Crystal, Space group, Case, Functional, Remark, Substitutional energy [eV]
Hf₂PSe₂, R3̄m, "Zr incorporated on the Hf sublattice, sublattice concentration 1/14", SevenNet-0 (machine-learned potential), doubtful: it includes the strain energy of another functional's geometry, -0.05
TaZn₃, P4/mmm, "Ga incorporated on the Zn sublattice (next to 4 Ta and 8 Zn), sublattice concentration 1/24", PBEsol, -, 0.24